Simulation summary

- Nb7Au (P4/mmm, No. 123): r2SCAN meta-GGA Nb 4d electron count per atom (filled states) 4.2, occupied Nb 4d band center relative to the Fermi level -1.87 eV, Au 5d electron count per atom (filled states) 9.4, occupied Au 5d band center relative to the Fermi level -5.53 eV
- ScNi2In (P63/mmc, No. 194): r2SCAN meta-GGA Sc 3d electron count per atom (filled states) 1.9, occupied Sc 3d band center relative to the Fermi level -2.17 eV, Ni 3d electron count per atom (filled states) 8.9, occupied Ni 3d band center relative to the Fermi level -1.77 eV, In 5s electron count per atom (filled states) 1.2, occupied In 5s band center relative to the Fermi level -6.37 eV
- Li2PbNpCl8 (P-1, No. 2): r2SCAN+U Pb 6s electron count per atom (filled states) 2.0, Pb 6s-band center vs. VBM (occupied states) -5.94 eV, Pb 6p electron count per atom (filled states) 1.2, Np 6d electron count per atom (filled states) 2.1, Np 5f electron count per atom (filled states) 3.8, Np 5f-band center vs. VBM (occupied states) -1.21 eV
- Sr4Au7Sn9 (P-4m2, No. 115): r2SCAN meta-GGA Au 5d electron count per atom (filled states) 9.7, occupied Au 5d band center relative to the Fermi level -5.02 eV, Sn 5s electron count per atom (filled states) 1.6, occupied Sn 5s band center relative to the Fermi level -7.47 eV, Sn 5p electron count per atom (filled states) 3.1, occupied Sn 5p band center relative to the Fermi level -3.17 eV
- TiRhPtAl (I-4m2, No. 119): r2SCAN meta-GGA Ti 3d electron count per atom (filled states) 2.8, occupied Ti 3d band center relative to the Fermi level -3.01 eV, Rh 4d electron count per atom (filled states) 8.4, occupied Rh 4d band center relative to the Fermi level -3.36 eV, Pt 5d electron count per atom (filled states) 8.9, occupied Pt 5d band center relative to the Fermi level -4.71 eV
- Pt3GaB (P21/m, No. 11): r2SCAN meta-GGA B 2p electron count per atom (filled states) 2.4, occupied B 2p band center relative to the Fermi level -5.61 eV
- TlAs4O6I (P6/mmm, No. 191): r2SCAN+rVV10 As 4p electron count per atom (filled states) 1.8, As 4p-band center vs. VBM (occupied states) -4.91 eV, O 2p electron count per atom (filled states) 4.8, O 2p-band center vs. VBM (occupied states) -4.34 eV, I 5p electron count per atom (filled states) 5.5, I 5p-band center vs. VBM (occupied states) -1.45 eV
- HgGaSbTe (R3m, No. 160): r2SCAN+rVV10 Hg 5d electron count per atom (filled states) 9.9, occupied Hg 5d band center relative to the Fermi level -7.28 eV, Ga 4s electron count per atom (filled states) 1.2, occupied Ga 4s band center relative to the Fermi level -7.07 eV, Ga 4p electron count per atom (filled states) 2.0, Sb 5s electron count per atom (filled states) 1.5